Calculated properties

r²SCAN run on HfSiO4 (I41/amd), F on O's site next to Si on Hf's site, charge -1 (remark: such values missed their lab check, which had only other elements) finished: initial-state Hf 4f binding-energy shift from the perfect crystal (one atom 3.0 Å from the defect's centre) = -0.23 eV, initial-state Hf 4f binding-energy shift from the perfect crystal (one atom 3.7 Å from the defect's centre) = -0.80 eV
r²SCAN run on monoclinic hafnium oxide (P2_1/c, #14), substitutional Zr impurity at the Hf site complexed with a substitutional Lu impurity at the Hf site (ZrHf–LuHf), charge -1 (remark: such values missed their lab check, which had only other elements) finished: initial-state Hf 4f binding-energy shift from the perfect crystal (one atom 2.7 Å from the defect's centre) = -0.26 eV, initial-state Hf 4f binding-energy shift from the perfect crystal (one atom 3.1 Å from the defect's centre) = -0.29 eV